Calculated properties

crystal	space group	case	method	remark	substitution energy [eV]
HfNiPt$_2$Si$_4$	No. 6	substitutional Al on the Si site (next to 2 Ni), on 1 of 16 sublattice sites	optB88-vdW	doubtful: it includes the strain energy of another functional's geometry	-0.52